{"formula": "trirutile WV2O6", "case": "point defect Sn_W, 1 out of 4", "xc": "GGA-PBEsol", "density of states within about 0.4 eV of the Fermi level [states/eV per atom]": 0.532, "spin polarisation near the Fermi level [%]": 61.85, "net spin moment of the cell [μB]": 13.61, "largest spin moment on one atom [μB]": 1.301}
{"formula": "monoclinic ordered Sn0.125Ge0.875", "sg": "Pm", "case": "point defect P_Ge (site 14 of 14), 7.14% P-doped", "xc": "LDA+SOC", "density of states within about 0.4 eV of the Fermi level [states/eV per atom]": 0.204}
{"formula": "hexagonal ZrO", "sg": "P-62m", "xc": "optB86b-vdW", "density of states within about 0.4 eV of the Fermi level [states/eV per atom]": 0.096}
{"formula": "La12Ag2AuZn6Al3", "sg": "C2/m", "xc": "OFR2", "density of states within about 0.4 eV of the Fermi level [states/eV per atom]": 0.925}
{"formula": "tetragonal In12 Sc1 Sr3", "sg": "P4/mmm", "case": "neutral point defect V_Sr (site 2 of 2), supercell size: 32 atoms", "xc": "HSE", "density of states within about 0.4 eV of the Fermi level [states/eV per atom]": 0.450}
{"formula": "orthorhombic Ni1 Pd1 Se2", "sg": "Pnnm", "xc": "GGA-PBEsol", "density of states within about 0.4 eV of the Fermi level [states/eV per atom]": 0.637, "energy of mixing from PdSe and NiSe in the P63/mmc structure [meV/atom]": 24.87}
{"formula": "rhombohedral C1 Cr1 N1 Zr1", "sg": "R3m", "xc": "LDA", "remark": "not the ground state", "density of states within about 0.4 eV of the Fermi level [states/eV per atom]": 0.619, "spin polarisation near the Fermi level [%]": 47.97, "largest spin moment on one atom [μB]": 2.163}
{"formula": "hexagonal Au1 Si1 Sr1", "sg": "P63/mmc", "case": "neutral point defect V_Si, supercell size: 24 atoms", "xc": "r2SCAN+SOC", "density of states within about 0.4 eV of the Fermi level [states/eV per atom]": 0.527}
{"formula": "rhombohedral Al3 V1 Zr2", "sg": "R-3m", "case": "neutral point defect Vac_Al, supercell size: 24 atoms", "xc": "r²SCAN", "density of states within about 0.4 eV of the Fermi level [states/eV per atom]": 0.861}
{"formula": "hexagonal Sn6 V6 Y1", "sg": "P6/mmm", "xc": "r²SCAN", "density of states within about 0.4 eV of the Fermi level [states/eV per atom]": 0.558}
{"formula": "trigonal Co1 Nb1 P1", "sg": "P31m", "case": "neutral point defect V_Nb, supercell size: 27 atoms", "xc": "r2SCAN+rVV10", "density of states within about 0.4 eV of the Fermi level [states/eV per atom]": 0.722}
{"formula": "hexagonal Al1 Hf1 Pt1", "sg": "P-62m", "xc": "r²SCAN", "density of states within about 0.4 eV of the Fermi level [states/eV per atom]": 0.312}
{"formula": "tetragonal Ir5 P2 Sc2", "sg": "P4/mmm", "case": "neutral point defect V_Ir (12-fold site), supercell size: 36 atoms", "xc": "N12", "density of states within about 0.4 eV of the Fermi level [states/eV per atom]": 0.430}
{"formula": "Ni2Ge", "sg": "P63/mmc", "case": "Ta substituting for Ge, 16.7% Ta", "xc": "GGA-PBEsol", "density of states within about 0.4 eV of the Fermi level [states/eV per atom]": 0.521}
{"formula": "CuCo3Ni2S8", "sg": "R3m", "case": "Mn substituting for Ni (4-fold site), 1 in 4", "xc": "GGA-PBEsol", "density of states within about 0.4 eV of the Fermi level [states/eV per atom]": 0.488, "spin polarisation near the Fermi level [%]": -0.07, "net spin moment of the cell [μB]": 2.071, "largest spin moment on one atom [μB]": 2.354}
{"formula": "TiMo3Se7Te", "sg": "P1", "case": "neutral Mo-on-Se antisite (site 2 of 7), 24-atom cell", "xc": "r²SCAN", "density of states within about 0.4 eV of the Fermi level [states/eV per atom]": 0.271}